| compound | space group | case | method | remark | result |
|---|---|---|---|---|---|
| TaSi2 | P6222 | free-standing 0.47 nm diameter [0001] nanowire, 8 atoms per repeat, as Ta3Si5, 300 K, current along the wire | PBEsol + non-self-consistent spin-orbit coupling on rescaled r2SCAN geometries | not checked against measurements; very sensitive to the Fermi level | ballistic quantum conductance at ΔEF = -0.2 eV 2.74 G₀; ballistic quantum conductance at ΔEF = -0.1 eV 2.94 G₀; ballistic quantum conductance at ΔEF = +0.1 eV 1.04 G₀; ballistic quantum conductance at ΔEF = +0.2 eV 0.980 G₀ |
| ditantalum silicide | I4/mcm, no. 140 | free-standing [001] nanowire (d = 0.98 nm), 24 atoms per repeat, as Ta16Si8, 300 K, current along the wire | r²SCAN | not checked against measurements; partly reconstructed from the ideal cut; magnetic here, unlike the bulk, perhaps spuriously; functionals differ widely on its moments | ballistic conductance 1.96 G₀; specific ballistic conductance Gb/A 0.200 ×10¹⁵ S/m²; ballistic G/A as a fraction of the bulk value 0.385; conductivity ratio σ/σ_bulk assuming equal, constant relaxation times 0.189; ratio of majority-spin to total ballistic conductance 57 % |
| TaC | Fm-3m | free-standing 0.6 nm diameter [110] nanowire, 8 atoms per repeat, as Ta4C4, 300 K, current along the wire | r²SCAN | not checked against measurements; magnetic here, unlike the bulk, perhaps spuriously | ballistic quantum conductance at ΔEF = -0.2 eV 1.08 G₀; ballistic quantum conductance at ΔEF = -0.1 eV 0.995 G₀; ballistic quantum conductance at ΔEF = +0.1 eV 1.23 G₀; ballistic quantum conductance at ΔEF = +0.2 eV 2.81 G₀ |
| Os2Al3 intermetallic | I4/mmm, no. 139 | free-standing [100] nanowire (d = 1.06 nm), 20 atoms per repeat, as Al12Os8, 300 K, current along the wire | PBEsol on rescaled r2SCAN geometries | not checked against measurements; functionals differ widely on its moments | ballistic quantum conductance at ΔEF = -0.2 eV 8.04 G₀; ballistic quantum conductance at ΔEF = -0.1 eV 8.36 G₀; ballistic quantum conductance at ΔEF = +0.1 eV 8.73 G₀; ballistic quantum conductance at ΔEF = +0.2 eV 7.18 G₀ |